Task: estimate the RPBE ΔSCF on r²SCAN+rVV10 geometries result for a surface Mo atom (bonded to 10 Mo, and to P and Cl of the adsorbate; 0.1 Å above the adsorbate-free surface's top heavy atom) beside reacted PCl3 (split into P (on Mo) and 3 × Cl (on Mo)) on clean Mo(110) surface (coverage 0.89 per nm²) (remark: its lab check passed, but had no case like this; other products may be lower).
Answer: Mo 3d5/2 XPS peak position on a Fermi-referenced binding-energy scale calibrated with one measured line 227.83 eV and ΔEB(Mo 3d5/2) relative to the substrate line -0.06 eV